Task: estimate the PET-OMat-S (machine-learned potential) result for Mn2Pd12BiSb (I4/mmm).
Answer: ΔE_f -0.29 eV/atom

Q: What does r²SCAN give for a sulfur atom occupying an antimony lattice site (SSb) (next to 4 Ga) in rhombohedral Ga₃Al₂P₃Sb₂ (R3m, rhombohedral) (1 out of 8)?
A: The a is 4.040 Å, the lattice parameter c is 49.65 Å, the average distance from the impurity site to the 4 nearest atoms is 2.490 Å and the change in cell volume per atom is -1.200 %.